DFT results

formula, space group, system, method, remark, result
ordered Hf0.5Ti0.5Ge0.25Si1.75, C2, "Zn at the Ge position (Zn_Ge), 1 out of 4", rev-vdW-DF2, -, density of states within about 0.4 eV of the Fermi level 0.381 states/eV per atom
Sb2SSe2, R-3m, "2D slab, 1 layer thick", r²SCAN+D3(BJ), -, electron affinity 4.76 eV
K3ScH2F4, C2/m, -, r²SCAN+rVV10, doubtful: the cell and its end members may not have kept one structure, energy of mixing from K3ScF6 and K3ScH6 in the C2/m structure -4.425 meV/atom
SnSi6C7, R3, -, DFT-LDA, -, calculated widest gap near the Fermi level 1.519 eV; calculated gap between filled and empty levels 1.519 eV
W3Mo, C2/m, "Nb substituting for Mo, 1 in 8", hybrid DFT (HSE06), -, density of states within about 0.4 eV of the Fermi level 0.351 states/eV per atom
NbSe2, P63/mmc, "Ti at the Nb position (Ti_Nb) (site 2 of 2), Ti doping level: 25%", r²SCAN+rVV10, -, lattice constant a 3.484 Å; lattice constant c 25.03 Å; mean distance from the doped site to its 6 nearest neighbours 2.567 Å; change in volume per atom 0.084 %
Mo5Ge3, C2/c, -, DFT-LDA, -, density of states within about 0.4 eV of the Fermi level 0.689 states/eV per atom
Mg2Rh5GaB2, P4/mbm, "Pb substituting for Ga, 1 in 4", DFT (r2SCAN), -, density of states within about 0.4 eV of the Fermi level 0.254 states/eV per atom
In3Se4, C2/m, "(110) surface, 7.6 Å film", r²SCAN+SOC, -, density of states within about 0.2 eV of the Fermi level 0.301 states/eV per atom
Cu3Sn(111), Pm-3m, 8.8 Å thick, DFT (PBEsol), -, surface energy 0.93 J/m2
Na2UO3(010), C2/m, 15.3 Å thick, CHGNet 0.3.0 (machine-learned potential), -, surface energy 0.80 J/m2
ordered Hf0.5Ti0.5SSe, P2/m, -, DFT (r2SCAN), doubtful: the gap is so narrow that the bands may be crossed or inverted, calculated smallest direct gap 0.254 eV
Ta2AlC MAX phase, P63/mmc, "Zr substituting for Ta, 2.78% Zr", hybrid DFT (HSE06), -, density of states within about 0.4 eV of the Fermi level 0.249 states/eV per atom
Sc6WSb2, P31m, "Mg at the Sc position (Mg_Sc) (11-fold site), 1 out of 18", DFT (PBEsol), doubtful, substitution energy 0.97 eV
Zr8Ga4BC3, R-3m, -, hybrid DFT (HSE06), -, density of states within about 0.4 eV of the Fermi level 0.336 states/eV per atom
A15 Nb3Ir, -, "Ge at the Nb position (Ge_Nb), 1 out of 24", TM, doubtful: it includes the strain energy of another functional's geometry, substitution energy 0.07 eV
Rb2NiBr5(100), I4mm, 11.1 Å thick, DFT (PBEsol), -, electron affinity 5.56 eV
Ga2Al5As7, R3m, "neutral Al monovacancy (V_Al) (site 4 of 5), 42 atoms per supercell, pure elements as reference", DFT (r2SCAN), -, formation energy 4.61 eV
ScZr3Rh12, P4/mmm, -, DFT (PBEsol), -, density of states within about 0.4 eV of the Fermi level 0.917 states/eV per atom
BaCu2Al(10-10), R-3m, 6.2 Å thick, DFT (r2SCAN), -, density of states within about 0.2 eV of the Fermi level 0.505 states/eV per atom
IrSn2(311), Fm-3m, 3.8 Å thick, DFT (PBEsol), -, density of states within about 0.2 eV of the Fermi level 0.610 states/eV per atom
cotunnite PbCl2, Pnma, "(001) surface, 10.0 Å film", DFT (r2SCAN), -, surface energy 0.32 J/m2
Hf4CuZn, P4/mcc, -, hybrid DFT (HSE06), -, density of states within about 0.4 eV of the Fermi level 0.824 states/eV per atom
Mg5Ag2Zn, Pbam, "Ni substituting for Zn, 1 in 4", HISS, -, density of states within about 0.4 eV of the Fermi level 0.254 states/eV per atom